DFT results

GGA-PBEsol gives a Sn atom occupying an In lattice site (SnIn) in cubic PdCu₄In [F4̄3m, cubic] (1 out of 4) a ΔE_sub of 0.07 eV.
GGA-PBEsol predicts that a (100)-oriented surface of tetragonal WRh₃ [I4/mmm, tetragonal] (slab thickness = 5.7 Å) has a D(E) averaged from about 0.2 eV below to about 0.2 eV above EF of 1.234 states/eV per atom.